Simulation summary

SevenNet-0 (machine-learned potential) gives the (11-20) surface of Ba2AgAuBi2 in P-6m2 (5.0 Å film) a surface energy of 0.4 J/m2.
r2SCAN gives the (010) HgP4 surface in P21/c (15.6 Å thin film) a surface energy of 0.7 J/m2.
MS2 gives the (11-20) AuGaSTe surface in R3m (8.5 Å thin film) (remark: doubtful: it includes the strain energy of another functional's geometry) a surface energy of 0.1 J/m2.
PBE predicts that the (001) surface of α-MgH2 in P42/mnm (15.0 Å film) has a surface energy of 0.7 J/m2.
LDA predicts that the (010) TaGeSi surface in Fdd2 (8.7 Å thin film) has a surface energy of 2.2 J/m2.
MEAM (force field) gives the (10-10) NiPt surface in R-3m (5.5 Å thin film) a surface energy of 1.9 J/m2.
SevenNet-l3i5+D3(BJ) (machine-learned potential) gives the (0001) SrCd2P2 surface in P-3m1 (22.0 Å thin film) a surface energy of 0.7 J/m2.
SevenNet-l3i5 (machine-learned potential) predicts that the (100) HInO2 surface in Pmn21 (8.3 Å thin film) has a surface energy of 1.2 J/m2.
r2SCAN predicts that the (11-20) surface of Sn2Si3C4Ge in P3m1 (3.4 Å film) (remark: doubtful: it includes the strain energy of another functional's geometry) has a surface energy of 1.0 J/m2.
WC gives the (001) B20 RuGe surface (7.2 Å thin film) (remark: doubtful: it includes the strain energy of another functional's geometry) a surface energy of 1.8 J/m2.
PBE gives the (001) surface of CaBi2 in Cmcm (11.3 Å film) (remark: doubtful: it includes the strain energy of another functional's geometry) a surface energy of 0.5 J/m2.
PET-MAD-S 1.6 (machine-learned potential) predicts that a (11-20)-oriented surface of ZnSiN2 (zinc silicon nitride) in R3m (4.6 Å thin film) has a surface energy of 1.5 J/m2.
PBE gives the (11-20) HgSnCO surface in R3m (14.5 Å thin film) a surface energy of 0.9 J/m2.
MACE-MPA-0 (machine-learned potential) predicts that the (11-20) YSc2AlN4 surface in R3m (6.4 Å thin film) has a surface energy of 1.8 J/m2.
PBEsol predicts that the (10-10) 2H-zinc selenide surface (6.9 Å thin film) has a surface energy of 0.4 J/m2. Experiment gives ZnSe (F-43m) a surface energy of 0.6 J/m² ((110) face, fracture energy, fracture experiments).
RPBE predicts that the (11-20) O3-NaScO2 surface in R-3m (6.3 Å thin film) (remark: doubtful: it includes the strain energy of another functional's geometry) has a surface energy of 1.3 J/m2.